crystal; symmetry; method; result
ordered Pd8Sb0.5P2.5; No. 2; r2SCAN; "Pd 4d partial density of states at the Fermi level per eV per Pd atom 0.28; Sb 5s partial density of states at the Fermi level per eV per Sb atom 0.075; Sb 5p partial density of states at the Fermi level per eV per Sb atom 0.46; P 3p partial density of states at the Fermi level per eV per P atom 0.43"
Zr4C3; No. 12; r2SCAN; "Zr 4d partial density of states at the Fermi level per eV per Zr atom 0.37; C 2p partial density of states at the Fermi level per eV per C atom 0.063"
YZn4Ga2; No. 65; r2SCAN; "Y 4d partial density of states at the Fermi level per eV per Y atom 0.59; Zn 3d partial density of states at the Fermi level per eV per Zn atom 0.010; Ga 4s partial density of states at the Fermi level per eV per Ga atom 0.065; Ga 4p partial density of states at the Fermi level per eV per Ga atom 0.29"
V2Rh2Au; No. 127; r2SCAN; "V 3d partial density of states at the Fermi level per eV per V atom 1.22; Rh 4d partial density of states at the Fermi level per eV per Rh atom 0.40; Au 5d partial density of states at the Fermi level per eV per Au atom 0.14"
Ca2Au3Ga4Bi; P-4m2; r2SCAN; "Ca 3d partial density of states at the Fermi level per eV per Ca atom 0.30; Au 5d partial density of states at the Fermi level per eV per Au atom 0.074; Ga 4s partial density of states at the Fermi level per eV per Ga atom 0.049; Ga 4p partial density of states at the Fermi level per eV per Ga atom 0.36; Bi 6s partial density of states at the Fermi level per eV per Bi atom 0.043; Bi 6p partial density of states at the Fermi level per eV per Bi atom 0.21"
Ta2NiAs; No. 38; r2SCAN; "Ta 5d partial density of states at the Fermi level per eV per Ta atom 0.57; Ni 3d partial density of states at the Fermi level per eV per Ni atom 0.41; As 4s partial density of states at the Fermi level per eV per As atom 0.008; As 4p partial density of states at the Fermi level per eV per As atom 0.062"
dichromium phosphide; No. 189; r2SCAN; "Cr 3d partial density of states at the Fermi level per eV per Cr atom 0.71; P 3p partial density of states at the Fermi level per eV per P atom 0.14"
RuSi; Immm; r2SCAN; "Ru 4d partial density of states at the Fermi level per eV per Ru atom 0.65; Si 3p partial density of states at the Fermi level per eV per Si atom 0.075"